Simulation summary

Formula  Space group  Case  Theory  Remark  Defect formation enthalpy ΔH_f [eV]
A15 Nb3Ga  Pm-3n  neutral Nb-site vacancy, 32-atom cell, Nb-rich  DFT (PBE)  -  1.83
monoclinic indium digermanate  -  neutral O-site vacancy (site 2 of 3), 33-atom cell, from the pure elements  MACE-MPA-0 (machine-learned potential)  -  3.29
Na3K2F5  R-3m  neutral F vacancy (site 2 of 3), 30-atom cell, from the pure elements  SevenNet-l3i5 (machine-learned potential)  -  5.02
B-type scandium sesquioxide  C2/m  neutral O-site vacancy (site 4 of 5), 30-atom cell, O-rich  DFT (r2SCAN)  doubtful: it includes the strain energy of another functional's geometry  6.59
WMo3Te8  Pmm2  neutral Mo-site vacancy (site 2 of 3), 24-atom cell, from the pure elements  SevenNet-l3i5 (machine-learned potential)  doubtful: it includes the strain energy of another functional's geometry  1.81
nevskite (bismuth monoselenide)  -  neutral Se-site vacancy (site 1 of 3), 36-atom cell, Bi-rich  DFT (LDA)  doubtful: it includes the strain energy of another functional's geometry  1.47
rock-salt ZrN  Fm-3m  neutral H interstitial, 32-atom cell, Zr-rich  DFT (PBEsol)  -  1.32
TaWMo2N4  P3m1  neutral Mo-on-W antisite, 32-atom cell, from the pure elements  MACE-MPA-0 (machine-learned potential)  -  -0.48
CrFe2Al  Fm-3m  neutral Cr-site vacancy, 32-atom cell, from the pure elements  DFT (PBEsol)  -  1.91
Hf2SnSiO8  I-4m2  neutral Hf-on-Sn antisite defect, 48-atom cell, from the pure elements  DFT (r2SCAN)  doubtful  -5.43
ZrSSe  Imma  neutral S vacancy, 24-atom cell, from the pure elements  MACE-MPA-0+D3(BJ) (machine-learned potential)  -  2.68
HfZr2TiO8  I-4  neutral O-site vacancy (4-fold site), 24-atom cell, from the pure elements  DFT (PBE)  -  5.52
Ge5Si  Cm  neutral Ge vacancy (next to 2 Ge and 2 Si), 30-atom cell, Si-rich  DFT (LDA)  -  3.18
MoSTe  P3m1  neutral Mo-site vacancy (site 4 of 4), 36-atom cell, from the pure elements  PET-OMat-S (machine-learned potential)  doubtful: it includes the strain energy of another functional's geometry  2.27
GeSi5N8  I-4  neutral Si-site vacancy (site 1 of 2), 28-atom cell, from the pure elements  PET-OMat-S (machine-learned potential)  -  10.10
HfZrSi2O8  I-4m2  neutral Si-site vacancy (site 1 of 2), 36-atom cell, from the pure elements  SevenNet-0 (machine-learned potential)  -  14.35